Calculated properties

With rSCAN, we obtain for the Ag1 Cl1 Ga1 Sb1 (11-20) surface [R3m] (thickness t = 8.7 Å) an electron affinity of 3.8 eV.

With optB88-vdW, we obtain for the (11-20) surface of B2NP [P3m1] (8.7 Å film) an electron affinity of 4.0 eV.